Calculated properties

| Compound | System | Functional | Remark | Result |
|---|---|---|---|---|
| the aqueous cleavage of the Hf-O bond of Hf(OH)3-OY(OH)2(H2O) (a cluster model of doped or mixed HfO2) by HF with H3O⁺ | 3 further explicit waters, etchant at 1 mol/L, its parts already together, a path on which the metal first binds the new group | r2SCAN-D4/SMD//B3LYP-D4 | this method missed its lab check; includes the metal's uptake of water; the metal may hold too few waters; forms with a further bridge, which can be much lower, were left out | ΔG of the product complex vs. separated reactants (25 °C) -179.9 kJ/mol |
| H_i in the interfacial region of HfO2 on Si(001) | 0.9 Å into the Si from interface 1, the upper (001) face of Si against HfO2, bonded to 1 O at charge +1, bonded to 1 Si at charge -1 | TASK | one site in one model; one charge is only metastable; its depth differs with its charge; the same calculation in HSE06 missed its lab check | defect level (+1/0) above E_V of silicon 1.37 eV |
| gas-phase reaction Pd(acac)2 + HF → PdF(acac) + Hacac | acac: acetylacetonato | r2SCAN-D4//PBE0-D3(BJ) | not checked against measurements | ΔH_rxn at 298 K 157.2 kJ/mol |
| β-silicon nitride | Ge–vacancy complex (Ge_Si–v_N), charge -2, spin 1/2, on the N site with 3 Si at a mean 1.74 Å, about Cs symmetry, nucleus: N with 3 Si at 1.71 to 1.75 Å, 4.63 Å from the atom with the most spin, mean of 2 alike | r2SCAN on HSE06 geometries | in a test radical the isotropic part was over 25% off the all-electron value | a_iso(¹⁴N) 2.47 MHz; nitrogen-14 anisotropic hyperfine parameter (A∥ − a)/2 0.20 MHz |
| Al,Ti-codoped polar orthorhombic (Pca2_1) Hf0.5Zr0.5O2 with Al on 12.5% and Ti on 6.25% of the cation sites and compensating vacancies on 3.12% of the O sites | zero stress, one Hf13Zr13Al4Ti2O62 special quasirandom structure (SQS) | r2SCAN+rVV10 | a more distorted form of the stress-free polar phase is lower | ECN of Ti 4.8; average bond distance of Ti to its bonded neighbors 1.940 Å; ECN of O 3.0; average bond distance of O to its bonded neighbors 2.064 Å |
| shorted metal-ferroelectric-metal structure of Pca2_1 HfO2(001) with N-terminated VN(111) as top and bottom electrodes | 8 cation layers thick, rock-salt VN strained to match the film, abrupt interfaces, single domain, polarization referenced to cubic fluorite, layers numbered from the interface the polarization points away from | r2SCAN+rVV10 | not checked against measurements; an electrode reconstructed | N(E_F) in cation plane 1 0.012 per eV per cation; N(E_F) in cation plane 2 0.00045 per eV per cation; N(E_F) in cation plane 3 3.9e-05 per eV per cation; N(E_F) in cation plane 4 3.7e-06 per eV per cation; N(E_F) in cation plane 5 1.3e-05 per eV per cation; N(E_F) in cation plane 6 0.00013 per eV per cation |
| the aqueous cleavage of the Si-O bond of SiF3-OSi(OH)2F (a cluster model of SiO2) by F⁻ | 3 further explicit waters, etchant at 1 mol/L, associative path | ωB97M-V/SMD//B3LYP-D4 | this method missed its lab check; the change with temperature is unreliable | ΔG‡(80 °C, largest rise from reactants or any earlier minimum) 48.1 kJ/mol; log10(k_Eyring/s⁻¹) per bond at 80 °C with 1 mol/L etchant 5.7 |
| reaction in water in which HF, acting with acetic acid, cleaves the Si–O bond of a Si(OH)3-OSiH3 cluster used to model SiO2 | 3 extra explicit H2O, [preassociated etchant] = 1 M, associative mechanism | r2SCAN-D4/SMD//B3LYP-D4 | this method missed its lab check | ΔG‡(25 °C, largest rise from reactants or any earlier minimum) 39.1 kJ/mol; log10 of the reaction rate per bond in 1/s from the Eyring equation at 25 °C with the preassociated etchant complex at 1 M 5.9 |
| HfCp2Cl2 adsorbed on dried amorphous SiO2, with strained, exposed Si and 1.4 free OH per nm² | adsorbed as the whole molecule, 0.69 per square nanometre | RPBE-D3//r2SCAN+rVV10 | the same calculation in r2SCAN+rVV10 missed its lab check; one small patch, and a learned potential made the glass; the surface is metastable, as it has a lower form | E_slab+ads − E_slab − E_ads,free -0.80 eV |
| reaction of HF with Si(OSiH3)(OH)2–OSiH3 (model compound for SiO2) that cleaves the Si–O linkage in aqueous solution | associative pathway, 3 additional explicit waters, etchant concentration 1 mol/L | ωB97M-V/SMD//B3LYP-D4 | this method missed its lab check | relative Gibbs energy of the pre-reactive complex (25 °C, separated reactants as zero) 18.9 kJ/mol; Gibbs free energy of the first transition state (Si-F bond formation and 2 H transfers) relative to the separated reactants at 25 °C 55.1 kJ/mol; Gibbs free energy of the first intermediate (adduct) relative to the separated reactants at 25 °C 44.4 kJ/mol; second-intermediate free energy referenced to the free reactants (adduct, 25 °C) 41.5 kJ/mol; G(TS3, Si-O breaking) − ΣG(isolated reactants) at 25 °C 42.8 kJ/mol; ΔG of the product complex vs. separated reactants (25 °C) 12.3 kJ/mol |
| the reaction Ti(N(CH3)2)3(Cp)* → Ti(cyclo[CCHCHCHCH])(N(CH3)2)3* + H* on Al-terminated γ-TiAl(110) | - | rev-vdW-DF2 | this method puts whole depositions too far uphill | ΔE of reaction with adsorbates at infinite separation -0.44 eV |
| gaseous In(NHMe) | name: (methylamido)indium | ωB97M-V without VV10//ωB97X-D3(BJ) | not checked against measurements | mean static electronic polarizability volume α′ 10.5 Å^3 |